Within LDA, the PdNi2 (101) surface (I4/mmm) (12.9 Å thick) is found to have a density of states within about 0.2 eV of the Fermi energy of 1.894 states/eV per atom, a spin polarisation near the Fermi level of -78.80 % and a largest on-site spin moment of 0.833 Bohr magnetons.